DFT results

- TlF3 [Fm-3m]: HSE magnetic moment 0.00 μB per atom
- Rb2AgTmCl6 [Fm-3m]: r2SCAN+rVV10 (remark: 4f moments left out) magnetic moment 0.00 μB per atom
- Th(PO4)Cl [P21/c]: r2SCAN+rVV10 magnetic moment 0.00 μB per atom
- LiPtIn [Fdd2]: r²SCAN magnetic moment 0.00 μB per atom
- Cs3BiO3 [P213]: HSEsol magnetic moment 0.00 μB per atom
- BaRu2Rh2B4 [P-4]: GGA-PBE magnetic moment 0.00 μB per atom
- K3AsS4 [I-43m]: r²SCAN E_form -1.02 eV per atom
- Th3Pt3Sb4 [R3m]: HSE calculated electronic band gap 0.47 eV